Simulation summary

With HISS, we obtain for a Ge vacancy near the SiO2/strained Si0.5Ge0.5(001) interface (in-plane lattice parameter of Si) (depth in Si0.5Ge0.5 = 6.2 Å relative to interface 2, first-shell neighbours 2×Ge, 2×Si) (remark: one site in one model; not converged with the cell's size; the same calculation in HSE06 missed its lab check) a 0/-1 CTL relative to the Si0.5Ge0.5 VBM of 0.38 eV and a -1/-2 CTL relative to the Si0.5Ge0.5 VBM of 0.70 eV.